Computed values

Formula  Space group  Case  Method  Remark  Result
CsCl-type ruthenium monosilicide  Pm$\bar{3}$m, no. 221  substitutional vanadium on the Ru site, 1/16 substitution  DFT-PBEsol  -  D(E) averaged from about 0.4 eV below to about 0.4 eV above E$_F$ 0.339 states/eV per atom
La$_3$Y$_2$Sn$_3$  P6$_3$/mcm, no. 193  neutral Y self-interstitial, 32 atoms per supercell, pure elements as reference  hybrid DFT (HSE06)  doubtful: it includes the strain energy of another functional's geometry  ΔE$_f$ 2.01 eV